Formula; Space group; System; Theory; Remark; Result
Ba6Au3AsP2; Immm, no. 71; -; DFT-PBEsol; -; "shear modulus (Hill average) 24.66 GPa; Young's modulus (Hill average) 62.09 GPa; energy of mixing from Ba2AuP and Ba2AuAs in the Fm-3m structure -0.395 meV/atom; Poisson's ratio (Hill average) 0.259; longitudinal speed of sound in a polycrystal 3.216 km/s; transverse speed of sound in a polycrystal 1.833 km/s"
Mg6CuGa2; P-62m, no. 189; -; DFT-HSE06; -; density of states within about 0.4 eV of the Fermi level 0.312 states/eV per atom
TaCo5; Cmmm, no. 65; -; DFT-r2SCAN; -; volume 12 Å³ per atom
Ba2MnO4; I4/mmm, no. 139; -; r²SCAN+rVV10; not the ground state; "density of states within about 0.2 eV of the Fermi level 0.122 states/eV per atom; spin polarisation near the Fermi level 72.08 %; largest spin moment on one atom 2.615 μB"
Fe3GeTe2; P6_3/mmc, no. 194; -; HSE06+D3(BJ); -; calculated band gap 0.0 eV
bromellite (BeO); -; In atom occupying a Be lattice site, 1 out of 18; DFT-r2SCAN; -; "net spin moment of the cell 0.995 μB; largest spin moment on one atom 0.301 μB"
Mg6SSe5; C2/m, no. 12; -; DFT-PBEsol; -; "hole mass (harmonic mean over directions) 0.368 m_e; shear modulus (Hill average) 45.69 GPa; Young's modulus (Hill average) 111.6 GPa; Poisson's ratio (Hill average) 0.221; longitudinal speed of sound in a polycrystal 5.638 km/s"
Mn4ZnGaC2(11-20) slab; P-6m2, no. 187; film thickness 7.1 Å; DFT-PBEsol; -; net moment 1.0 μB per atom
CaSO; Imm2, no. 44; -; MACE-MPA-0 (machine-learned potential); doubtful: it relaxed to a cell whose proportions differ from the given one's by over 8%; volume 19 Å³ per atom
Rb2AgCrCl6; R-3; -; DFT-HSE06; -; "calculated widest gap near the Fermi level 2.842 eV; calculated gap between filled and empty levels 2.842 eV; largest spin moment on one atom 2.897 μB"
Rb2TiF5; Immm; (010) surface, 12.6 Å film; optB88-vdW; doubtful: it includes the strain energy of another functional's geometry; surface energy 0.6 J/m²
Ge11Si; C2, no. 5; Ga atom occupying a Ge lattice site (site 1 of 6), 1 out of 44; DFT-HSE06; doubtful; substitution energy 0.3 eV